DFT results

Q: What does DFT (r2SCAN) give for the (001) surface of Ti8W7 (No. 136)?
A: The work function φ is 3.76 eV.

Task: estimate the DFT (r2SCAN) result for the (001) surface of FeCo6Ga3 (No. 11).
Answer: work function φ 4.55 eV

Q: What does DFT (r2SCAN) give for the (110) surface of Pt2Mo-type VNi2 (Immm) (no spin)?
A: The work function φ is 4.95 eV.

Task: estimate the DFT (r2SCAN) result for the (101) surface of Zr2Nb2C3 (No. 12).
Answer: work function φ 3.64 eV